one nitrogen atom introduced into the amorphous TaC structure, mean over cells, at the most stable site / DFT-r2SCAN (remark: a most stable site has a host atom moved to another place, and a lower one may have been missed; a learned potential made the glass) / r$_{min}$ from N to the host: 2.03 Å / first-shell coordination number of N: 4.3